Calculated properties

crystal & space group & case & theory & remark & result \\
\hline
Rh2CuGe & Fm-3m & neutral Ge vacancy, 32-atom cell & TPSS & - & DOS near E$_F$ (about ±0.4 eV) 0.798 states/eV per atom \\
Ag4C4N4TeS3 & Pm & - & DFT-HSE06 & - & calculated band gap E$_g$ 2.86 eV \\
InGa$_3$N$_2$Sb$_2$ & C2 & substitutional Zn impurity at the In site (Zn$_\text{In}$), 1 in 4 & DFT-PBEsol & - & DOS near E$_F$ (about ±0.4 eV) 0.214 states/eV per atom \\
strontium palladium phosphide Sr$_3$PdP$_4$ & Immm & substitutional Ca impurity at the Sr site (Ca$_\text{Sr}$) (8-fold site), 1 in 12 & BEEF-vdW & doubtful: it includes the strain energy of another functional's geometry & ΔE$_{sub}$ 0.20 eV \\